Calculated properties

When the (10-10) facet of Cd5Te6Zn (space group #157) (20.4 Å thick) is calculated with r²SCAN, the electron affinity (EA) is 3.85 eV.

When the (101) facet of CoSiTa4 (space group #124) (5.8 Å thick) is calculated with PBEsol, the specific surface energy is 3.00 J m⁻².

We ran GAM on the (11-20) surface of Hg3ZnSe2Te2 (space group R3m) (11.0 Å film) and found that its ionisation energy is 5.02 eV.

We ran r²SCAN on a neutral Ga-on-Al antisite (site 2 of 2) in ordered Ga0.25Al0.75As (space group #121) (32-atom simulation cell) and found that its theoretical E_gap (HOMO-LUMO) is 1.655 eV.

We ran HSE06 on the (11-20) facet of CoCuIrRh (space group #156) (4.0 Å thick) and found that its density of states within about 0.2 eV of the Fermi energy is 0.289 states/eV per atom, its spin polarization near the Fermi level is -7.98 % and its largest local magnetic moment (spin contribution) is 2.393 μB.

When a neutral Li monovacancy (next to 3 Li and 3 N) in Cl3Li6N (space group #164) (40-atom supercell, referenced to the pure elements) is calculated with AM05 (remark: doubtful: it includes the strain energy of another functional's geometry), the defect formation energy is 1.29 eV.

We ran HSE06 on the (110) surface of RaO (space group Fm-3m) (16.0 Å film) and found that its mean nearest-neighbour distance is 2.628 Å, its film thickness (nucleus to nucleus) is 14.20 Å and its minimum interatomic distance is 2.567 Å.

We ran PET-OMat-S (machine-learned potential) on a neutral Al monovacancy in AlGa2InP4 (space group #156) (32-atom supercell, referenced to the pure elements) and found that its defect formation energy is 4.43 eV.

We ran r2SCAN+D3(BJ) on a Se substitutional on Ag in stannite-type Ag2S4SnZn (substitution level 1/10) and found that its substitution energy E_sub is 2.34 eV.

We ran PBEsol on ordered SrMg0.5Zn0.5 (space group #123) and found that its compression modulus is 24 GPa.

When the (11-20) surface of CrNbCN (space group R3m) (6.1 Å film) is calculated with PBEsol, the net magnetization is 0.09 μB/atom.

We ran SevenNet-0 (machine-learned potential) on the (11-20) facet of CoPt3 (space group #166) (6.8 Å thick) and found that its specific surface energy is 1.92 J m⁻².

We ran r2SCAN+D3(BJ)+SOC on the (101) facet of Cu2LaZn4 (space group #139) (4.0 Å thick) and found that its work function Φ is 4.32 eV.

We ran rVV10 on a vanadium substitutional on W (next to 5 S and 1 Te) in S4Te2W3 (space group #8) (substitution level 1/9) and found that its substitution energy E_sub is -0.45 eV.

When Te substituting for I in Sr4AuN2I (space group R-3m) (1 in 4) is calculated with PBEsol, the substitution energy E_sub is 1.72 eV.

When ordered Sr4.5Ca0.5Si3 (space group #12) is calculated with PBEsol, the density of states within about 0.4 eV of the Fermi energy is 0.550 states/eV per atom.

We ran N12 on the (001) facet of Fe2NiSe4 (space group #12) (15.6 Å thick) and found that its net magnetization is 0.33 μB/atom.

When a Fe substitutional on Ni in AgInNi4 (space group #216) (substitution level 1/16) is calculated with HSE06, the density of states within about 0.4 eV of the Fermi energy is 0.310 states/eV per atom, the spin polarization near the Fermi level is -18.64 %, the net spin magnetic moment per cell is 14.1 μB and the largest local magnetic moment (spin contribution) is 3.350 μB.

When AgScSe2 (space group #19) is calculated with HSE06, the theoretical bandgap energy is 1.73 eV.

We ran HISS+SOC on the (11-20) facet of Br6GeScTl (space group #149) (14.0 Å thick) and found that its theoretical bandgap energy is 4.06 eV.

We ran r2SCAN+D3(BJ) on the (001) surface of LiLuS2 (space group I41/amd) (8.1 Å film) and found that its electron affinity (EA) is 3.05 eV.

When a Te substitutional on Bi in Bi2Sr3 (space group #148) (x_Te = 8.33%) is calculated with PBEsol, the net spin magnetic moment per cell is 1 μB and the largest local magnetic moment (spin contribution) is 0.045 μB.

When a neutral In-on-P antisite (site 1 of 3) in AlIn5P4Sb2 (space group #25) (24-atom simulation cell) is calculated with PBEsol (remark: doubtful), the net spin magnetic moment per cell is 0.321 μB and the largest local magnetic moment (spin contribution) is 0.037 μB.

When a (101) slab of Cu2Pd3V (t_film ≈ 13 Å, surface ∥ parent {301}_tet, Zn replacing the outermost Cu) is calculated with HSE06, the density of states within about 0.2 eV of the Fermi energy is 0.433 states/eV per atom.

When a Ba substitutional on K in Br6IK (space group #12) (substitution level 1/4) is calculated with r²SCAN, the theoretical largest energy gap near the Fermi level is 0.816 eV and the theoretical E_gap (HOMO-LUMO) is 0.000 eV.

We ran PBEsol on a neutral C monovacancy (next to 6 Hf) in C3Hf2OZr2 (space group #166) (32-atom supercell, referenced to the pure elements) and found that its defect formation energy is 1.35 eV.

We ran r²SCAN on the (11-20) surface of SrLaZn2Si2 (space group P-3m1) (6.3 Å film) and found that its density of states within about 0.2 eV of the Fermi energy is 0.485 states/eV per atom.

When the (100) surface of LiCl2 (space group P-1) (10.5 Å film) is calculated with r²SCAN, the electron affinity (EA) is 4.18 eV.

When the (010) facet of AsSeY (space group #62) (3.9 Å thick) is calculated with WC (remark: doubtful: it includes the strain energy of another functional's geometry), the specific surface energy is 0.69 J m⁻².

When the (100) surface of DyCu2Si2 (space group I4/mmm) (3.9 Å film) is calculated with PBEsol+SOC, the net magnetization is 0.94 μB/atom.

When the (10-11) facet of Co4Pd (space group #166) (8.8 Å thick) is calculated with PBEsol, the mean nearest-neighbour distance is 2.387 Å, the film thickness (nucleus to nucleus) is 7.793 Å and the minimum interatomic distance is 2.318 Å.

We ran PBEsol on the (110) facet of AsFeMn2 (space group #216) (6.0 Å thick) (remark: doubtful) and found that its net magnetization is 0.96 μB/atom.